DFT results

DFT-r2SCAN run on Ag4 Al5 (C2/m, #12) finished: density of states N(E) averaged over approximately E_F ± 0.4 eV = 0.293 states/eV per atom
r2SCAN+SOC run on C5 Hf6 O1 (C2/m, #12) (remark: doubtful) finished: density of states N(E) averaged over approximately E_F ± 0.4 eV = 0.198 states/eV per atom
DFT-PBEsol run on Ag1 Mo5 (C2/m, #12) finished: density of states N(E) averaged over approximately E_F ± 0.4 eV = 0.703 states/eV per atom
BLYP run on Al3 Cu2 Rh1 Zr3 (P-62m, #189) (remark: doubtful: the average over energy may be far from the value at the Fermi level itself, and can even change the other way) finished: density of states N(E) averaged over approximately E_F ± 0.4 eV = 0.773 states/eV per atom
DFT-r2SCAN run on Cu2 Mg1 O4 (Imma, #74), neutral Cu vacancy defect (4-fold site), supercell of 28 atoms (remark: doubtful) finished: density of states N(E) averaged over approximately E_F ± 0.4 eV = 0.443 states/eV per atom, spin polarization near E_F = -53.89 %, total spin magnetic moment of the cell = 2.211 Bohr magnetons
DFT-PBEsol run on Ag1 Ca4 Mg1 (P4/mmm, #123), Cd substituting for Ag, on 1 of 4 sublattice sites finished: density of states N(E) averaged over approximately E_F ± 0.4 eV = 0.912 states/eV per atom
DFT-HSE06 run on Hf1 Rh2 Zn1 (P4/mmm, #123), neutral Rh vacancy defect, supercell of 32 atoms finished: density of states N(E) averaged over approximately E_F ± 0.4 eV = 0.265 states/eV per atom
rMS-RPBEl run on In5 Rh1 Sc1 (P4/mmm, #123), neutral H at an interstitial site, supercell of 28 atoms finished: density of states N(E) averaged over approximately E_F ± 0.4 eV = 0.334 states/eV per atom
vdW-DF3-opt2 run on C3 Ge7 Si2 (Cm, #8), neutral Si-on-Ge antisite defect (site 4 of 7), supercell of 36 atoms finished: density of states N(E) averaged over approximately E_F ± 0.4 eV = 0.070 states/eV per atom
DFT-r2SCAN run on Ag1 Mo6 Pt1 (Pm-3, #200) finished: density of states N(E) averaged over approximately E_F ± 0.4 eV = 0.893 states/eV per atom
DFT (LDA) run on Ba2 In1 Pd3 (R-3m, #166), neutral N at an interstitial site, supercell of 24 atoms finished: density of states N(E) averaged over approximately E_F ± 0.4 eV = 0.479 states/eV per atom
DFT-PBEsol run on Ag1 Al4 Ir1 Sc2 (Pm, #6) finished: density of states N(E) averaged over approximately E_F ± 0.4 eV = 0.456 states/eV per atom
vdW-DF run on Ni1 Sc6 Zn5 (Cmmm, #65), neutral Sc vacancy defect (next to 1 Ni, 6 Sc and 7 Zn), supercell of 36 atoms finished: density of states N(E) averaged over approximately E_F ± 0.4 eV = 0.817 states/eV per atom
mBEEF run on Ce1 Pt1 Si1 (I4_1md, #109), As substituting for Si, 25% As-doped finished: density of states N(E) averaged over approximately E_F ± 0.4 eV = 1.183 states/eV per atom, spin polarization near E_F = 56.18 %, total spin magnetic moment of the cell = 4.314 Bohr magnetons, largest single-site spin moment (m_max) = 0.895 Bohr magnetons
DFT-r2SCAN run on Pd2 W1 (Immm, #71) finished: density of states N(E) averaged over approximately E_F ± 0.4 eV = 0.525 states/eV per atom
DFT-PBEsol run on NiAg2Al4 (I4mm) finished: density of states N(E) averaged over approximately E_F ± 0.4 eV = 0.389 states/eV per atom
DFT (LDA) run on V3Nb2Cr2 (C2/m) finished: density of states N(E) averaged over approximately E_F ± 0.4 eV = 1.199 states/eV per atom
DFT-PBEsol run on Mo1 Ta7 (P-1, #2), neutral Ta-on-Mo antisite defect, supercell of 32 atoms finished: density of states N(E) averaged over approximately E_F ± 0.4 eV = 1.217 states/eV per atom
DFT-PBEsol run on MoRu4Ni3 (Pmm2) finished: density of states N(E) averaged over approximately E_F ± 0.4 eV = 1.175 states/eV per atom
DFT-r2SCAN run on Cu1 Ge1 Sc1 (P-62m, #189), In substituting for Ge (next to 6 Cu and 3 Sc), 11.1% In-doped finished: density of states N(E) averaged over approximately E_F ± 0.4 eV = 0.253 states/eV per atom
SG4 run on Al1 Hf4 Ni1 (I422, #97), Ga substituting for Al, on 1 of 4 sublattice sites finished: density of states N(E) averaged over approximately E_F ± 0.4 eV = 1.106 states/eV per atom
BEEF-vdW run on Cd1 S2 Sn1 (P4/mmm, #123), neutral H at an interstitial site, supercell of 32 atoms finished: density of states N(E) averaged over approximately E_F ± 0.4 eV = 0.135 states/eV per atom
DFT-r2SCAN run on CaLaZnIn (F-43m) finished: density of states N(E) averaged over approximately E_F ± 0.4 eV = 0.538 states/eV per atom
MS-PBEl run on Hf2 Se3 Te3 Ti1 (P3m1, #156), neutral Te vacancy defect (site 3 of 3), supercell of 36 atoms finished: density of states N(E) averaged over approximately E_F ± 0.4 eV = 0.358 states/eV per atom
DFT-PBEsol run on tetra-auricupride (AuCu), Co substituting for Au, on 1 of 16 sublattice sites finished: density of states N(E) averaged over approximately E_F ± 0.4 eV = 0.365 states/eV per atom, spin polarization near E_F = -22.12 %, total spin magnetic moment of the cell = 1.07 Bohr magnetons, largest single-site spin moment (m_max) = 1.285 Bohr magnetons
DFT-r2SCAN run on L12 FePt3 (Pm-3m), Pb substituting for Pt, 1 in 24 (remark: not the ground state) finished: density of states N(E) averaged over approximately E_F ± 0.4 eV = 0.768 states/eV per atom, spin polarization near E_F = -42.19 %, total spin magnetic moment of the cell = 37.8 Bohr magnetons, largest single-site spin moment (m_max) = 3.611 Bohr magnetons
DFT-r2SCAN run on θ-tantalum(III) nitride, Cl substituting for N, on 1 of 18 sublattice sites finished: density of states N(E) averaged over approximately E_F ± 0.4 eV = 0.145 states/eV per atom
LDA+SOC run on Ba2 Cu1 O3 (Immm, #71), Ce substituting for Ba, on 1 of 10 sublattice sites finished: density of states N(E) averaged over approximately E_F ± 0.4 eV = 0.369 states/eV per atom
DFT-r2SCAN run on Al2 B1 Fe6 (P-62m, #189) finished: density of states N(E) averaged over approximately E_F ± 0.4 eV = 0.493 states/eV per atom, spin polarization near E_F = -52.56 %, largest single-site spin moment (m_max) = 2.667 Bohr magnetons
DFT-PBEsol run on Mg1 Pd9 Zr2 (P4/mmm, #123), neutral Mg-on-Pd antisite defect (site 2 of 4), supercell of 24 atoms finished: density of states N(E) averaged over approximately E_F ± 0.4 eV = 0.304 states/eV per atom
WC run on YSi2 (P6/mmm), Ru substituting for Si, 1 in 16 finished: density of states N(E) averaged over approximately E_F ± 0.4 eV = 0.425 states/eV per atom
rev-vdW-DF2 run on HfCuGaAl (Pmmm), Au substituting for Ga, 1 in 8 finished: density of states N(E) averaged over approximately E_F ± 0.4 eV = 0.401 states/eV per atom